Simulation summary

D019 InTi$_{3}$ in P6$_{3}$/mmc, #194 by r2SCAN+rVV10 => magnetization M 0.00 μ_B/atom
Sr2FeTaO6 in P21/c by r2SCAN+U => magnetization M 0.00 μ_B/atom
InGaAsP in R3m by r²SCAN => magnetization M 0.00 μ_B/atom
Hg$_{11}$K$_{3}$ in Immm, #71 by r²SCAN => magnetization M 0.00 μ_B/atom
InNiSc in Pmma, #51 by r²SCAN => magnetization M 0.00 μ_B/atom
Al$_{3}$Ca$_{2}$ in R$\bar{3}$m, #166 by r²SCAN => magnetization M 0.00 μ_B/atom
ordered InAs$_{0.75}$P$_{0.25}$ in Pmm2, #25 by r2SCAN+rVV10 => magnetization M 0.00 μ_B/atom
BaO$_{7}$Te$_{2}$Zn in Ama2, #40 by r²SCAN => magnetization M 0.00 μ_B/atom
ClCu$_{6}$GdO$_{8}$ in Fm$\bar{3}$m, #225 by r²SCAN (remark: the magnetic order is undecided) => magnetization M 0.31 μ_B/atom
La$_{3}$SnTe$_{2}$ in C2/c, #15 by r²SCAN => magnetization M 0.00 μ_B/atom
C$_{4}$GaTi$_{3}$ in Pm$\bar{3}$m, #221 by r²SCAN => magnetization M 0.00 μ_B/atom
AlInNa$_{2}$Te$_{4}$ in I$\bar{4}$2m, #121 by HSEsol => magnetization M 0.00 μ_B/atom